Computed values

When monoclinic Rh$_3$Pt$_2$Ni intermetallic in C2/m, monoclinic is calculated with OFR2 (remark: doubtful: it includes the strain energy of another functional's geometry), the energy of formation is 0.00 eV per atom.